r²SCAN run on Ni2RhPt9 (P4/mmm) finished: states at Fermi level with spin-orbit coupling = 1.24 per eV per atom, cohesive energy with spin-orbit coupling = 5.12 eV/atom